DFT results

HSE06 gives Hf2ZrCrN4 in Pmmm a volume per atom of 11 A^3/atom.
PBEsol gives tetragonal Ti2TaAl in P4/mmm a bulk modulus K of 134 GPa.
vdW-DF-cx predicts that C7H5NS5 in P-1 (remark: doubtful: the cells may differ in a second way, such as a distortion that only some of them made, so their differences needn't come from the stated change) has a reciprocal of the direction-averaged inverse hole effective mass of 1.742 m_e.
r2SCAN gives PbSi4O9 in C2 a density ρ of 4.942 g/cm^3, a mean NN distance of 1.692 angstrom, a cell length a of 7.053 angstrom, a b of 11.11 angstrom, a unit cell dimension c of 4.353 angstrom and a β (conventional cell) of 114.1 degrees.
HSE06 predicts that rhombohedral Fe3CoSi4 in R3 (+1.2% biaxial strain in the (0001) plane) has a theoretical band-gap energy of 0.0 eV.
PBEsol predicts that rhombohedral Mg2Be2ZnTe5 in R3m has an E_f of -0.3 eV/atom.
PBEsol gives tetragonal In2AlSb3 in I4/mmm (+1.5% uniaxial strain along [110]) a volume per atom of 26 A^3/atom.
PBEsol predicts that monoclinic MgSbTe2Br in C2/m (on the lattice of MgSbTe2I) has a bulk modulus K of 18 GPa.
rMS-RPBEl gives CdPd2Zn in Fm-3m an E_f of -0.4 eV/atom.
TM predicts that hexagonal LiO in P6_3/mmc (started as wurtzite) has a near-Fermi-level density of states (DOS, window half-width ≈ 0.2 eV) of 1.146 states/eV per atom and a total-energy difference E − E_P63/mmc of 564.6 meV atom⁻¹.
PBEsol predicts that Ag2AuIn4 in C2/m has a volume per atom of 22 A^3/atom.
PBEsol predicts that Pb2Sn2SeS3 in I4/mmm has an E_f of -0.5 eV/atom.
HSE06 gives rhombohedral Ba4Pd4Li3AuZn4 in R3m a near-Fermi-level density of states (DOS, window half-width ≈ 0.4 eV) of 0.425 states/eV per atom.
PBEsol gives tetragonal KLiZnS2 in I-4m2 (on the lattice of RbLiZnS2) a mean NN distance of 2.601 angstrom and a ⟨d⟩ from the K site to its 20 NNs of 3.724 angstrom.
LDA predicts that tetragonal MnCu4ZnGaSn in P4/mmm has a net magnetization of 0.4 μB/atom.
PBEsol+DMFT predicts that monoclinic Cd4Cu2S5O in C2/m (at 5 GPa) has a maximum dynamically screened moment of a d shell in the paramagnetic state of 0.023 Bohr magnetons, a largest instantaneous d-shell magnetic moment of 0.547 Bohr magnetons and a mass enhancement m*/m of 1.030.
optPBE-vdW predicts that hexagonal Mo2Ga2C in P6_3/mmc (-1.6% uniaxial strain along [0001]) has a near-Fermi-level density of states (DOS, window half-width ≈ 0.2 eV) of 0.451 states/eV per atom, an elastic strain energy of 3.202 meV atom⁻¹ and a uniaxial normal stress (compression negative) of -4.487 GPa.
HSE06+BSE predicts that tetragonal CaCdMo2O8 in I-4 has a ground-state direct-exciton binding energy of 0.770 eV, a reflectivity at 589 nm of 14.19 % and a refractive index at 589 nm of 2.209.
EAM (force field) gives monoclinic Fe5Ni2 in C2/m a volume per atom of 12 A^3/atom.
r2SCAN gives Mn5B2 in C2/c a net magnetization of 2.2 μB/atom.
B3LYP gives MgLi2SiS4 in I-42m an onset of the high-absorption region (α ≥ 10/μm) of 5.719 eV, a reflectivity at 589 nm of 12.46 %, a refractive index at 589 nm of 2.091, an imaginary part of the refractive index at 589 nm of 0.000, a refractive index at 193 nm of 3.051 and an imaginary part of the refractive index at 193 nm of 0.558.
r2SCAN gives Nb2InO6 in C2/m (at 8 GPa) a near-Fermi-level density of states (DOS, window half-width ≈ 0.2 eV) of 0.516 states/eV per atom.
PBEsol+SOC gives tetragonal TiVAl in I4mm a near-Fermi-level density of states (DOS, window half-width ≈ 0.2 eV) of 1.226 states/eV per atom, a maximum local spin moment of 0.427 Bohr magnetons and a largest absolute orbital contribution to an atom's magnetic moment of 0.007 Bohr magnetons.
PBEsol predicts that orthorhombic Au2TeS in Cmc2_1 (remark: without LO-TO splitting) has a highest optical phonon frequency at Γ of 272 cm^-1.